Simulation summary

| Formula | Case | Method | E_vac − E_VBM [eV] |
|---|---|---|---|
| PtO₂ | two-dimensional crystal | r2SCAN meta-GGA | 7.33 |
| ordered Sn₀.₅Ge₀.₅S | two-dimensional crystal, +1.5% in-plane uniaxial strain perpendicular to the shortest lattice vector | rev-vdW-DF2 | 5.05 |